According to r2SCAN+rVV10 on rescaled r2SCAN geometries, the V_Al–O complex in AlTi₂N [P6₃/mmc, no. 194] (remark: not checked against measurements) has a log10 of the vacancies per host atom needed to trap half of the O (100 °C) of -10.6, a log10 of the vacancies per host atom needed to trap half of the O (400 °C) of -6.3 and a log10 of the vacancies per host atom needed to trap half of the O (800 °C) of -4.3.